First-principles data

S6 Sn1 Ti1 Zr1 (R3, No. 146) by rVV10 → lowest zone-centre optic mode frequency (negative when imaginary) 46.90 cm^-1
Zr4Ru7Ge6 (Im-3m) by HSE → electronic density of states near the Fermi level (within about 0.4 eV) 0.214 states/eV per atom
Ge1 Rh1 Ru1 Ta1 (I-4m2, No. 119), (100) facet, 6.0 Å thick film by HSE12s+SOC → calculated energy band gap 0.0 eV
Mg5 Sr1 (P6/mmm, No. 191) by GGA-PBEsol → electronic density of states near the Fermi level (within about 0.4 eV) 0.594 states/eV per atom
C2 Cr1 Mo2 N4 Nb3 (Cm, No. 8) by GGA-PBEsol → volume 10 Å^3/atom
Co4 Fe1 Mn3 (Pmm2, No. 25) by MEAM (force field) → volume 12 Å^3/atom
Co2Fe3Ni3 (P4mm) by r²SCAN → cell length a 3.475 Å, unit-cell parameter c 7.367 Å, density 8.612 g/cm³, ⟨d_NN⟩ 2.457 Å, mean separation ⟨d⟩ between cobalt and its 12 closest neighbors 2.508 Å
Ba1 P2 Pd8 (C2/m, No. 12) by HSE → electronic density of states near the Fermi level (within about 0.4 eV) 0.302 states/eV per atom